First-principles data

[r²SCAN] indium zinc oxide (amorphous, 1 In per 3 Zn), Zn atom (bonded to 4 O; 2.87 Å from the defect) at an O vacancy holding one H (charge -1; as H on metal; the missing O was bonded to 1 In and 3 Zn; nearest metals Zn at 1.5 Å, Zn at 1.7 Å, Zn at 1.8 Å, Zn at 2.6 Å and Zn at 2.9 Å) (remark: such values missed their lab check; a learned potential made the glass; metals trap two of the electrons, and in HSE06 such forms are almost never as stable as charge +1): ⁶⁷Zn quadrupole coupling constant (C_Q) = -20.7 MHz, asymmetry parameter η of the electric field gradient tensor = 0.88
[r2SCAN+rVV10] polar orthorhombic HfO₂ (space group 29) with cation-site Er at 6.25% and compensating O vacancies on 1.56% of the O sublattice, stress-free cell, one SQS of composition Hf₃₀Er₂O₆₃, uniform +P to -P reversal, polar ↔ spacer layers (remark: this method missed its lab check; another path to the same state is lower; real films switch at far lower fields): ideal coercive field from the steepest point of the switching energy profile, forward = 17.6 MV/cm, intrinsic switching field from the maximum slope of the energy path, backward = 15.3 MV/cm
[r2SCAN molecular dynamics] pristine Pt(111), one impact of a neutral 4 eV Xe atom, incidence angle 45° from the surface normal, impact parameters 0.97 and 1.34 Å to two top-layer Pt atoms, slab at 0 K (remark: not checked against measurements; one trajectory, not a mean): number of unhealed bond breaks in the slab = 0.00
[LDA] stack of α-In2Se3 (fourfold side down), α-In2Se3 (fourfold side down) and α-In2Se3 (fourfold side up) (bottom to top) in AbBcA BaAcB AcBbA stacking, stacking listed bottom to top, anions in uppercase (remark: not checked against measurements; rough, as the gap is nearly or fully closed): mean electrostatic potential at the atomic positions in layer 2 referenced to that in layer 1 (bottom layer counted first) = -844.8 mV, mean electrostatic potential at the atomic positions in layer 3 referenced to that in layer 2 (bottom layer counted first) = 86.4 mV
[r2SCAN with semicore states] low-density amorphous InGaZnO₄ (5.24 g/cm³), In atom (bonded to 6 O at 2.05 to 2.50 Å), sample 8, generated by quenching, no defect introduced (remark: such values missed their lab check, which had only other elements; a learned potential made the glass): ¹¹⁵In C_Q = 348 MHz
[RPBE-D3//r2SCAN+rVV10] MoF6 adsorbed on hydroxylated rutile SnO2(110), with 4.7 terminal OH and 4.7 bridging OH per nm², coverage 0.78 per nm², intact (remark: not checked against measurements; depends on the slab's thickness): adsorption energy (negative if bound) = 0.09 eV
[r²SCAN] CsCl-type NiAl(110) with 7.5 O atoms per nm², deposited at random and annealed, mean of 2 samples, 93 Å² surface cell (remark: not checked against measurements): share of surface-reflected electrons that conserve k∥ = 0.32, interband reflection fraction for electrons = 0.14
[GGA-PBEsol] polar Pca2₁ phase of HfO₂ with 3.12 cat.% La and F on 1.56% of anion sites, fully relaxed, one Hf₃₁LaO₆₃F SQS, lowest unconstrained polarization switching pathway found for 32 f.u. (remark: not checked against measurements): barrier height for polarization switching = 59.5 meV per formula unit
[LDA] superlattice built from repeated rutile TiO₂/GeO₂ (100) bilayers, 2 and 1 cation planes in turn, stress-free, space group Pnnm, the ideal rutile cell's axes (remark: the same calculation in r2SCAN+rVV10 missed its lab check; undoped rutile TiO2 comes out much too soft): ω_soft (E ∥ a) = 247 1/cm, ω_soft (E ∥ b) = 253 1/cm, soft-mode frequency along the c axis = 126 1/cm, fraction of the a-axis ionic permittivity due to the soft mode = 0.74, b-axis soft-mode contribution normalized to the b-axis ionic dielectric constant = 0.73, soft-mode dielectric strength normalised to the sum over all polar phonons (E ∥ c) = 0.66
[r²SCAN] bixbyite In2O3 [Ia-3], N on O's site next to Si on In's site, charge 0, C1 symmetry, local vibrational mode: the 4th highest of 7 found about its light atoms (remark: its lab check passed, but had no case like this; the structure may be metastable in r2SCAN): harmonic vibrational frequency shift on substituting ³⁰Si for the defect's ²⁸Si = -5.4 1/cm, ¹⁶O → ¹⁸O isotope shift of the harmonic frequency for a nearby O atom = -18.3 1/cm
[HSE] O vacancy with added NH near the interface of amorphous HfO₂ on amorphous In₂O₃, within non-crystalline HfO₂, 5.4 Å from interface no. 1 (remark: one site in one model; the passivant doesn't stay bonded at the defect): integrated spin density in charge state +4 = 2 Bohr magnetons, peak single-atom spin from Hirshfeld population analysis, on N, in the +4 charge state = 0.90 Bohr magnetons
[r2SCAN+rVV10] Cu native-oxide surrogate, Cu₂O(100) with 5.6 bridging OH per square nanometer, tetrakis(ethylmethylamido)hafnium adsorbed, surface cell area 1.43 nm²: shortest adsorbate–surface Hf–O distance (Hf of the adsorbate, O of the surface) = 2.44 angstrom, shortest adsorbate–surface N–H distance (N of the adsorbate, H of the surface) = 1.74 angstrom, maximum adsorption-induced Hf–N bond stretching in the molecule = 4 %, net Bader charge of the adsorbed molecule = 0.06 e